DFT results

crystal; space group; method; result
CsCl-type LaHg; Pm-3m; r2SCAN meta-GGA; electronic density of states N(EF) with SO coupling 1.05 per eV per atom
LaRhPdSn; P-3m1; r2SCAN meta-GGA; "ε2 at 0.5 eV excluding the intraband (Drude) term 63; ε2 at 0.75 eV excluding the intraband (Drude) term 22; ε2 at 1 eV excluding the intraband (Drude) term 14; ε2 at 1.25 eV excluding the intraband (Drude) term 17; ε2 at 1.5 eV excluding the intraband (Drude) term 14; ε2 at 2 eV excluding the intraband (Drude) term 11"
Cu2RuCl6; R-3; HSE06 hybrid DFT; theoretical direct band gap 0.76 eV
Pu2Br2Cl3; C2/m; r2SCAN+rVV10; "electron effective mass along the b axis 10 m_0; effective electron mass at 7° to the ab-plane normal 31 m_0"
Ni2PtSn4; R-3m; r2SCAN meta-GGA; "shear modulus μ 52.2 GPa; E 136 GPa; transverse contraction ratio 0.30; mass density 9.77 g cm⁻³; hydrostatic bulk modulus 116 GPa; universal anisotropy factor AU 0.37"
Tl3IF2; P21/m; HSE06 hybrid DFT; theoretical electronic band gap 3.16 eV
Sc2PtSi3; Fmmm; r2SCAN meta-GGA; "real part ε1 of the complex permittivity for 633 nm light 11; imaginary part of the dielectric function at 633 nm 24"
TaW5Mo3; P-1; r2SCAN meta-GGA; "electron occupation of the 5d subshell per tantalum atom 4.0; DOS-weighted average of E − EF over occupied Ta 5d states -2.72 eV; electron occupation of the 5d subshell per tungsten atom 4.9; DOS-weighted average of E − EF over occupied W 5d states -2.97 eV; electron occupation of the 4d subshell per molybdenum atom 5.2; DOS-weighted average of E − EF over occupied Mo 4d states -2.95 eV"
TiNiIr2; P4/mmm; r2SCAN meta-GGA; ρλ figure of merit along the worst transport axis 13.7 ×10⁻¹⁶ Ω m²
CdNiF4; Cmmm; r2SCAN+U; "me* along c 0.48 m_0; electron effective mass along the b axis 0.50 m_0; electron effective mass along the a axis 0.51 m_0"
Sr2NiIr3As4; P-4m2; r2SCAN meta-GGA; electronic DOS at the Fermi energy 0.53 per eV per atom
Li6CoBr6Cl2; R-3m; r2SCAN+U shifted to the HSE06 gap; "direct absorption onset at α = 10 μm⁻¹ 4.98 eV; direct absorption coefficient at 589 nm 0.00 per μm; ideal PCE at 0.5 μm absorber thickness (direct transitions only) 0.0 %"
La8MgAl2; Immm; r2SCAN meta-GGA; "avg. Bader vol. (La) 32.1 Å3; avg. Bader vol. (Mg) 30.3 Å3; avg. Bader vol. (Al) 33.9 Å3"
Mg3TiIr4; P4/mmm; r2SCAN meta-GGA; "unscreened Drude plasma energy 6.24 eV; lowest principal unscreened plasma frequency 6.16 eV; lowest plasmon energy 19.13 eV; αs (opaque sample) 39 %; T_vis of a 10 nm film 18 %; hyperbolic window width 0.00 eV"
ScNb3Mn8; Cm; r2SCAN meta-GGA; ΔHf -0.07 eV per atom
Na7O2Br3; I4/mmm; r2SCAN meta-GGA; atomic volume 20.2 Å3/atom